Computed values

## cubic ordered Ga0.25Al0.75P [P-43m], Re substitutional on Al (Re_{Al}), chemically ordered alloy
HSE results
remark: spin-orbit coupling matters here, and is left out; less sure for a partly filled d or f shell
trap level Et − Ev (+1/0): 0.86 eV
trap depth Ec − Et (+1/0): 1.44 eV
trap level Et − Ev (0/-1): 2.11 eV
trap depth Ec − Et (0/-1): 0.19 eV

## diamond-cubic Ge [Fd-3m], P on Ge's site next to a vacancy of Ge, net spin 1 μB at charge 0 and 0 μB at charge -1
DD-r²SCAN results
remark: the spin is unsure; depends on the cell's size
trap level Et − Ev (0/-1): 0.16 eV
trap depth Ec − Et (0/-1): 0.54 eV

## monoclinic Al7BN8 [Cm], vanadium substitutional on B, chemically ordered alloy
G0W0@r²SCAN + r²SCAN relaxation energies results
remark: less sure for a partly filled d or f shell; the host's gap may be too narrow; not converged with the cell's size; not checked against measurements
trap level Et − Ev (+2/+1): 1.67 eV

## Zn4SeS3 [P-43m], Br on Se's site, an ordered alloy
HSE06 + a hydrogenic model with r²SCAN's band mass results
remark: the host's gap may be too narrow; this method missed its lab check
trap level Et − Ev (+1/0): 3.00 eV
trap depth Ec − Et (+1/0): 0.03 eV

## alpha-MoO3 [Pnma], interstitial Cu
DD-RSH-CAM results
remark: a lower state may be missing; less sure for a partly filled d or f shell; a charge may not be stable; this method missed its lab check
trap level Et − Ev (+3/+2): 1.10 eV
trap depth Ec − Et (+3/+2): 3.55 eV

## Ca substitutional at the W site of freestanding single-layer 2H-WSe2
dielectric-dependent range-separated hybrid r²SCAN results
remark: such values missed their lab check
trap level Et − Ev (-1/-2): 2.17 eV
trap depth Ec − Et (-1/-2): 0.41 eV
ε(-1/-2) − E_vac: -3.60 eV

## BiSbTe3 [P2/m], Sr on Sb's site, an ordered alloy
HSE06 + a hydrogenic model with r²SCAN's band mass results
remark: an unsure finite-size correction; spin-orbit coupling matters here, and is left out; this method missed its lab check
trap level Et − Ev (0/-1): 0.00 eV
trap depth Ec − Et (0/-1): 0.63 eV

## trigonal YOF, Co substitutional on Y (Co_{Y})
r²SCAN with HSE06 band edges results
remark: less sure for a partly filled d or f shell; the carriers may be the host's own; a charge may not be stable; the host's gap may be too narrow; this method missed its lab check
trap level Et − Ev (-2/-3): 6.18 eV
trap depth Ec − Et (-2/-3): 0.46 eV

## alpha-Al2O3, B substitutional on O (B_{O})
r²SCAN with HSE06 band edges results
remark: an unsure finite-size correction; a charge may not be stable; the host's gap may be too narrow
trap level Et − Ev (+5/+4): 2.22 eV
trap depth Ec − Et (+5/+4): 5.89 eV
trap level Et − Ev (+4/+3): 2.40 eV
trap depth Ec − Et (+4/+3): 5.71 eV

## 4H-SiC [P6_3mc], C-on-Si antisite defect neighboring a N substitutional on C (C_{Si}–N_{C}), charge-state-specific ground-state geometry
r²SCAN results
remark: not checked against measurements
trap level Et − Ev (0/-1): 2.42 eV
linear pressure coefficient of ε(0/-1) − E_VBM: 3 meV/GPa
pressure coefficient of the (0/-1) transition level relative to the conduction band, as depth below the CBM: 0 meV/GPa

## inverse spinel Zn2SnO4 [P4_122], F interstitial (F_{i})
G0W0@r²SCAN + r²SCAN relaxation energies results
remark: a lower state may be missing; the host's gap may be too narrow; the carriers probably lie mostly on the host's atoms; the guest may have taken a host atom's site; not converged with the cell's size; not checked against measurements
trap level Et − Ev (+2/+1): 0.77 eV

## alpha-quartz GeO2 [P3_121], Al substitutional on Ge (Al_{Ge}), total spin moment of 1 μB in the 0 charge state and 0 μB in the -1 charge state
HSE results
trap level Et − Ev (0/-1): 1.47 eV
trap depth Ec − Et (0/-1): 4.11 eV

## cubic BN [F-43m], Mn interstitial (Mn_{i})
HSE results
remark: a lower state may be missing; less sure for a partly filled d or f shell; a charge may not be stable; the host's gap may be too narrow; this method missed its lab check
trap level Et − Ev (+1/0): 4.77 eV
trap depth Ec − Et (+1/0): 1.02 eV
trap level Et − Ev (0/-1): 4.99 eV
trap depth Ec − Et (0/-1): 0.80 eV

## P-on-S substitutional defect in suspended monolayer 2H-MoS2 subjected to 2% equibiaxial tension
rev-vdW-DF2 results
remark: such values missed their lab check
trap level Et − Ev (+1/0): -0.28 eV
trap depth Ec − Et (+1/0): 1.59 eV
ε(+1/0) − E_vac: -6.34 eV
trap level Et − Ev (0/-1): 0.50 eV
trap depth Ec − Et (0/-1): 0.81 eV
ε(0/-1) − E_vac: -5.56 eV

## wurtzite GaN, As substitutional on N neighboring a B substitutional on Ga (As_{N}–B_{Ga}), total spin moment of 0 μB in the +2 charge state and 1 μB in the +1 charge state
r²SCAN results
remark: one charge would lose its carrier to a band; this method missed its lab check
trap level Et − Ev (+2/+1): -0.20 eV
trap depth Ec − Et (+2/+1): 2.57 eV

## rutile SnO2 [P4_2/mnm], Cd substitutional on Sn (Cd_{Sn}), net magnetization 3 μB (q = +1), 2 μB (q = 0), metastable geometry for q = 0
DD-r²SCAN results
trap level Et − Ev (+1/0): 0.95 eV
trap depth Ec − Et (+1/0): 3.04 eV

## zinc-blende GaAs [F-43m], Ir substitutional on Ga (Ir_{Ga}), total spin moment of 0 μB in the +2 charge state and 1 μB in the +1 charge state
HSE results
trap level Et − Ev (+2/+1): 0.11 eV
trap depth Ec − Et (+2/+1): 1.24 eV

## c-Si, Sn at a substitutional site neighboring a N interstitial (Sn_{Si}–N_{i}), total spin moment of 0 μB in the +1 charge state and 1 μB in the 0 charge state
DD-r²SCAN results
trap level Et − Ev (+1/0): 0.56 eV
trap depth Ec − Et (+1/0): 0.59 eV

## hexagonal La2O3 [P-3m1], In on La's site
G0W0@r²SCAN + r²SCAN relaxation energies results
remark: r2SCAN misplaces the host's 4f levels; the host's gap may be too narrow; not converged with the cell's size; not checked against measurements
trap level Et − Ev (0/-2): 3.60 eV

## baddeleyite-type HfO2, Lu substitutional on Hf neighboring an O-site vacancy (Lu_{Hf}–V_{O}), O site type: 3 × Hf at mean 2.08 Å, spin polarization 1 μB at q = 0 and 0 μB at q = -1
HISS results
remark: this method missed its lab check
trap level Et − Ev (0/-1): 5.19 eV
trap depth Ec − Et (0/-1): 1.39 eV

## zinc-blende ZnS [F-43m], vacancy of S, net spin 0 μB at charge +2 and 1 μB at charge +1
r²SCAN results
remark: one charge is never the lowest (negative U); this method missed its lab check
trap level Et − Ev (+2/+1): 1.59 eV
trap depth Ec − Et (+2/+1): 1.12 eV

## monoclinic ordered Sc0.125Al0.875N [Cm], Pd interstitial (Pd_{i}), chemically ordered alloy
r²SCAN with HSE06 band edges results
remark: a lower state may be missing; less sure for a partly filled d or f shell; an unsure finite-size correction; the host's gap may be too narrow
trap level Et − Ev (+2/+1): 1.30 eV
trap depth Ec − Et (+2/+1): 4.05 eV

## stibnite Sb2S3, Cd substitutional on Sb (Cd_{Sb}), Wyckoff position 4c, coordinated by 6 S at an average distance of 2.84 Å
DD-RSH-CAM results
remark: this method missed its lab check
trap level Et − Ev (+1/-1): 0.50 eV
trap depth Ec − Et (+1/-1): 1.31 eV

## zinc-blende ZnSe [F-43m], Ag on Zn's site, net spin 1 μB at charge 0 and 0 μB at charge -1
DD-r²SCAN results
trap level Et − Ev (0/-1): 0.54 eV
trap depth Ec − Et (0/-1): 2.27 eV
measured: ZnSe (F-43m): defect level above the valence band 430 meV, or 0.43 eV (for Ag, acceptor), defect level above the valence band 431 meV (for Ag, acceptor, approximate value, photoluminescence)

## orthorhombic Sb2Se3 [Pnma], C substitutional on Se (C_{Se}), Wyckoff position 4c, coordinated by 3 Sb at an average distance of 2.87 Å
DD-RSH-CAM results
trap level Et − Ev (+4/+2): 0.45 eV
trap depth Ec − Et (+4/+2): 0.93 eV
trap level Et − Ev (+2/-2): 0.68 eV
trap depth Ec − Et (+2/-2): 0.69 eV

## fluorite CeO2, Bi replacing Ce
HSE results
remark: spin-orbit coupling matters here, and is left out; r2SCAN misplaces the host's 4f levels; the host's gap may be too narrow; this method missed its lab check
trap level Et − Ev (+1/-1): 1.34 eV
trap depth Ec − Et (+1/-1): 2.29 eV

## beta-Si3N4 [P6_3/m], C substitutional on N neighboring a H interstitial (C_{N}–H_{i}), N site, CN = 3 (Si), d_avg = 1.74 Å, M = 1 μB (q = -1), 0 μB (q = -2), metastable at q = -2
DD-r²SCAN results
remark: one charge is never the lowest (negative U); the pair isn't bound at some charges
trap level Et − Ev (-1/-2): 6.09 eV
trap depth Ec − Et (-1/-2): 0.86 eV

## wurtzite AlN, B substitutional on Al neighboring a N-site vacancy (B_{Al}–V_{N}), total spin moment of 0 μB in the +1 charge state and 1 μB in the 0 charge state
HSE results
trap level Et − Ev (+1/0): 4.64 eV
trap depth Ec − Et (+1/0): 0.96 eV

## cubic ordered Mg0.125Zn0.875Se [F-43m], Ge substitutional on Se (Ge_{Se}), ordered alloy, 16e, Zn×4 at 2.47 Å on average
r²SCAN with HSE06 band edges + a polaron self-interaction correction results
remark: may be too deep; the host's gap may be too narrow
trap level Et − Ev (-1/-2): 2.11 eV
trap depth Ec − Et (-1/-2): 0.38 eV

## alpha-BeO, Cd substitutional on Be (Cd_{Be})
DD-RSH-CAM results
remark: a charge may not be stable; the host's gap may be too wide
trap level Et − Ev (0/-1): 9.65 eV
trap depth Ec − Et (0/-1): 2.01 eV
trap level Et − Ev (-1/-2): 9.69 eV
trap depth Ec − Et (-1/-2): 1.97 eV

## bixbyite Dy2O3, Ru interstitial (Ru_{i})
DD-RSH-CAM results
remark: a lower state may be missing; less sure for a partly filled d or f shell; a charge may not be stable; the carriers may be the host's own; the host's gap may be too wide; this method missed its lab check
trap level Et − Ev (+5/+4): 0.67 eV
trap depth Ec − Et (+5/+4): 6.06 eV

## tetragonal PbTiO3 [P4mm], interstitial Mn
HSE results
remark: a lower state may be missing; less sure for a partly filled d or f shell; the host's gap is unsure; this method missed its lab check
trap level Et − Ev (+3/+2): 1.90 eV
trap depth Ec − Et (+3/+2): 1.21 eV
trap level Et − Ev (+2/+1): 2.81 eV
trap depth Ec − Et (+2/+1): 0.30 eV